Calculated properties

Q: What does r²SCAN give for ZrPd12Bi3 (space group P4/mmm)?
A: The interband ε2 (3 eV) is 14 and the interband ε2 (5 eV) is 7.6.

Task: estimate the r²SCAN result for SrRhPdP2 (space group I-4m2).
Answer: interband ε2 (3 eV) 11 and interband ε2 (5 eV) 6.3

Q: What does r²SCAN give for SrLa2YIr (space group P4/mmm)?
A: The interband ε2 (0.5 eV) is 53, the interband ε2 (0.75 eV) is 32, the interband ε2 (1 eV) is 24, the interband ε2 (1.25 eV) is 22, the interband ε2 (1.5 eV) is 18 and the interband ε2 (2 eV) is 16.

Q: What does r²SCAN give for Ca2Pt7GaP3 (space group I-4m2)?
A: The interband ε2 (3 eV) is 11 and the interband ε2 (5 eV) is 7.0.

Task: estimate the r²SCAN result for Sr5Ge5Si2 (space group C2/m).
Answer: interband ε2 (3 eV) 11 and interband ε2 (5 eV) 6.4

Q: What does r²SCAN give for LuPb3 (space group Pm-3m)?
A: The interband ε2 (3 eV) is 12 and the interband ε2 (5 eV) is 5.1.

Task: estimate the r²SCAN result for HfZrCu2Ge4 (space group P4mm).
Answer: interband ε2 (0.5 eV) 37, interband ε2 (0.75 eV) 25, interband ε2 (1 eV) 29, interband ε2 (1.25 eV) 34, interband ε2 (1.5 eV) 27 and interband ε2 (2 eV) 23

Q: What does r²SCAN give for Ba2Sr2Sn15 (space group R-3m)?
A: The interband ε2 (0.5 eV) is 114, the interband ε2 (0.75 eV) is 71, the interband ε2 (1 eV) is 55, the interband ε2 (1.25 eV) is 39, the interband ε2 (1.5 eV) is 33 and the interband ε2 (2 eV) is 29.